{"formula": "In2Al4As5P", "sg": "P3m1", "xc": "GGA-PBEsol", "m_e* [m0]": 0.11}